When the gas-phase ion-pair formation e⁻ + tmeda → (CH3)2NCHCH2N(CH3)2⁺ + H⁻ + e⁻ (parent molecule: tetramethylethylenediamine) is calculated with r²SCAN-D4//ωB97X-D3(BJ) (remark: not checked against measurements), the thermochemical reaction threshold ΔE(0 K) is 8.13 eV. When the gas-phase dissociative electron attachment e⁻ + CoMe(CO)3 → CoMe(CO)2⁻ + CO is calculated with B2GP-PLYP-D3(BJ)//ωB97X-D3(BJ) (remark: not checked against measurements; the double hybrid and the other functionals disagree; a ground state's spin is unsure), the thermochemical reaction threshold ΔE(0 K) is 1.27 eV. We ran PBE0-D3(BJ)//ωB97X-D3(BJ) on dissociative electron capture by gaseous ZrOCl2 to give ZrCl2⁻ and atomic oxygen (remark: not checked against measurements) and found that its thermochemical reaction threshold ΔE(0 K) is 6.10 eV. When the gas-phase dissociative ionization e⁻ + CrF3 → CrF2 + F⁺ + 2 e⁻ is calculated with PBE0-D3(BJ)//ωB97X-D3(BJ) (remark: not checked against measurements), the thermochemical reaction threshold ΔE(0 K) is 21.99 eV.